Simulation summary

Q: What does r2SCAN ΔSCF on r2SCAN+rVV10 geometries give for a surface Al atom (bonded to 6 Ru and 4 Al, and to C of the adsorbate; level with the adsorbate-free surface's top heavy atom) beside intact adsorbed CH3 on clean RuAl(110) surface (adsorbed at a surface density of 1.00 × 10¹⁴ per cm²) (remark: its lab check passed, but had no case like this)?
A: The ΔEB(Al 2p3/2) relative to the substrate line is 0.51 eV, the initial-state Al 2p3/2 chemical shift referenced to the substrate signal is 0.63 eV and the Al 2p3/2 core-level shift from the substrate line (final-state part only) is -0.12 eV.

Q: What does HSE06 give for wurtzite ZnO with Li on 4.17% of the cation sites and Al on 4.17% of the cation sites (stress-free, one quasi-random Zn44Li2Al2O48 cell) (remark: not checked against measurements)?
A: The square of the thickness-mode electromechanical coupling factor kt is 7.2 %.

Task: estimate the r2SCAN result for an O atom (bonded to 1 In and 2 Ga; 2.45 Å from the defect) at an O vacancy holding one H (charge -1; as H on metal; the missing O was bonded to 3 In and 1 Ga; nearest metals Ga at 1.5 Å, Zn at 1.9 Å, Ga at 2.2 Å, Zn at 3.2 Å and Ga at 3.3 Å) in amorphous InGaZnO4 (remark: not checked against measurements; a learned potential made the glass; metals trap two of the electrons, and in HSE06 such forms are almost never as stable as charge +1; without the cell's charged background, about 0.2 eV higher per unit of positive charge; with the core hole its sign may differ).
Answer: initial-state O 1s core-level binding energy shift relative to the O average in the defect-free film 0.52 eV and initial-state O 1s core-level shift (CLS) from the same atom's binding energy in the pristine structure 0.09 eV

Task: estimate the r2SCAN result for an O atom (bonded to 2 In, 1 Ga and 1 Zn; 3.95 Å from the defect) at interstitial H (charge -1; as a hydroxyl; nearest metals Zn at 2.5 Å, Ga at 2.5 Å, In at 2.8 Å, Zn at 2.8 Å and In at 3.0 Å) in amorphous phase of In-Ga-Zn-O with 2:2:1 cation stoichiometry (remark: not checked against measurements; a learned potential made the glass; metals trap two of the electrons, and in HSE06 such forms are almost never as stable as charge +1; without the cell's charged background, about 0.2 eV higher per unit of positive charge; with the core hole its sign may differ).
Answer: initial-state O 1s core-level binding energy shift relative to the O average in the defect-free film -0.13 eV and initial-state O 1s core-level shift (CLS) from the same atom's binding energy in the pristine structure 0.14 eV

Task: estimate the r2SCAN + T-matrix and Boltzmann transport result for an iron interstitial in diamond cubic silicon (Fd-3m) (charge state +1, 3 unpaired electrons, free-carrier scattering neglected) (remark: this method missed its lab check on dopants that give free carriers; leaves out scattering by the defect's spin or reorientation; rough, as its electronic state depends on the k-points).
Answer: lattice thermal conductivity (LTC) with 1 × 10^17 defects/cm^3 at T = 300 K 164 W m-1 K-1, κph (T = 300 K, n_def = 1 × 10¹⁸ cm⁻³) 161 W m-1 K-1, phonon contribution to the thermal conductivity at 300 K with 1 × 10¹⁹ defects per cm³ 141 W m-1 K-1, lattice contribution to the thermal conductivity at 300 K with 1 × 10²⁰ defects per cm³ 85.3 W m-1 K-1 and phonon thermal conductivity at 300 K and a defect density of 1 × 10²¹ cm⁻³ 33.8 W m-1 K-1

Q: What does PBE0-D3(BJ) give for the gas-phase reaction Fe(nacnac)2 → Fe(nacnac) + nacnac (nacnac: N,N'-dimethyl-2,4-pentanediiminato) (remark: not checked against measurements; a ground state's spin is unsure)?
A: The reaction enthalpy for bond cleavage at 298 K is 445.5 kJ/mol and the ΔS_rxn at 298 K and 1 bar is 217 J/(mol K).

Task: estimate the ωB97M-V/SMD//B3LYP-D4 result for the aqueous cleavage of the Si-O bond of SiF3-OSi(CH3)3 (a cluster model of a silylated oxide or low-k film) by HF2⁻ (3 further explicit waters, etchant at 1 mol/L, associative path) (remark: this method missed its lab check; no saddle was found, so a constrained structure stands in for it).
Answer: ΔG‡(TS1) vs. separated reactants (Si–F formation, 25 °C) 30.1 kJ/mol

Q: What does r2SCAN-D4/SMD//B3LYP-D4 give for the reaction Si(SiH3)(OH)2-SiH3 + F⁻ (Si-Si cleavage, aqueous, Si cluster model) (3 additional explicit water molecules, 1 M etchant, associative mechanism) (remark: this method missed its lab check)?
A: The Gibbs free energy barrier at 25 °C (largest rise from the reactants or any preceding minimum) is 42.5 kJ/mol and the log10 k (Eyring, per bond, k in s⁻¹, 25 °C, 1 M etchant) is 5.4.